Simulation summary

r²SCAN run on Pt5PbSi (space group P4/mmm), As_{Si}, 1 out of 4 finished: density of states within about 0.4 eV of the Fermi level = 0.232 states/eV per atom
LDA run on Ni2CuAl4 (space group R-3m) finished: density of states within about 0.2 eV of the Fermi level = 0.344 states/eV per atom
HSE06 run on KSbP2O8 (space group R-3), As_{O} (4-fold site), 1 out of 32 finished: computed widest gap near the Fermi level = 2.035 eV, computed gap between filled and empty levels = 1.079 eV, net spin moment of the cell = 1 μB, largest spin moment on one atom = 0.390 μB
HSE06 run on NiCu3, (001) thin film, thickness ≈ 13 Å, indexed as {10-10} in the underlying hexagonal cell, In substituted for the outermost Cu finished: computed band gap = 0.00 eV
r²SCAN run on EuTiO3Cl, (100) thin film, about 9 Å thick, with selenium in place of the outermost oxygen finished: work function = 6.44 eV
rev-vdW-DF2 run on ordered In0.5Ga0.5S (space group P6_3mc) finished: mean electron mass = 0.15 electron masses
BLYP run on KAgSe (space group P4/nmm), (100) surface, 17.8 Å film finished: computed band gap = 0.51 eV
PBEsol run on PtSnS (space group Pca21), (100) surface, 6.1 Å film finished: electron affinity = 4.70 eV
r²SCAN+rVV10 run on Pb2Sn2SeTe3(010) slab (space group C2/m), 4.4 Å thin film (remark: doubtful: it includes the strain energy of another functional's geometry) finished: surface energy = 0.30 J/m²
r²SCAN+D3(BJ) run on osmium(IV) chloride (OsCl4) (space group Cmmm), Bi_{Os}, 1 out of 6 finished: net spin moment of the cell = 3 μB, largest spin moment on one atom = 1.334 μB
HSE06 run on Sr8AuAs5 (space group I-4), neutral Au_{As} (site 1 of 2), 28-site supercell, all Δμ = 0 relative to the elemental phases (remark: doubtful: it includes the strain energy of another functional's geometry) finished: defect formation energy = 2.38 eV
PBEsol run on MgLa2(001) slab (space group Cmcm), 14.3 Å thin film (remark: doubtful: the cells may differ in a second way, such as a distortion that only some of them made, so their differences needn't come from the stated change) finished: work function = 3.18 eV
LDA run on AgPbI3 (space group Cmc21) (remark: doubtful: it includes the strain energy of another functional's geometry) finished: energy of formation = -0.75 eV per atom
AM05 run on Au5CuBi (space group P4/mmm), Ag substituting for Bi, 1 in 4 (remark: doubtful: it includes the strain energy of another functional's geometry) finished: substitution energy = 0.40 eV
SOGGA11 run on AgCu2GaS4 (space group I-42m), As substituting for S, 1 in 16 (remark: doubtful: it includes the strain energy of another functional's geometry) finished: substitution energy = 0.79 eV
HSEsol run on Na3Cu3P2Se2S6 (space group P1) finished: computed band gap = 2.81 eV
PBEsol run on orthorhombic TiNiSi (space group Pnma), neutral Si_{Ni}, 24-site supercell, all Δμ = 0 relative to the elemental phases finished: defect formation energy = 1.12 eV
r²SCAN run on VFeSb (space group P63/mmc), (11-20) surface, 6.5 Å film (remark: doubtful) finished: net moment = 0.92 μB per atom
PET-MAD-S 1.6 (machine-learned potential) run on Al4Zr2C5 (space group R-3m), B substituting for C (next to 5 Al), 1 in 15 finished: substitution energy = 2.47 eV
r²SCAN run on cubic Laves phase ThOs2, Y_{Th}, 25% Y doping finished: density of states within about 0.4 eV of the Fermi level = 0.862 states/eV per atom
r²SCAN+rVV10 run on In3Te4 (space group R-3m), Cl substituting for Te (3-fold site), 1 in 16 (remark: doubtful) finished: density of states within about 0.4 eV of the Fermi level = 0.234 states/eV per atom
vdW-DF2 run on MgSc6Ir5 (space group Immm) (remark: doubtful: it includes the strain energy of another functional's geometry) finished: energy of formation = -0.98 eV per atom
HSE06 run on ordered Ge0.75Si0.25 (space group Pm), neutral V_{Si} (site 3 of 4), 64-atom supercell, Si-rich conditions (remark: doubtful: it includes the strain energy of another functional's geometry) finished: defect formation energy = 3.13 eV
r²SCAN+rVV10+SOC run on Sr3Cu2Zn2As4 (space group P-3m1), neutral Cu_{As} (3-fold site), 33-site supercell, all Δμ = 0 relative to the elemental phases (remark: doubtful: it includes the strain energy of another functional's geometry) finished: defect formation energy = 3.84 eV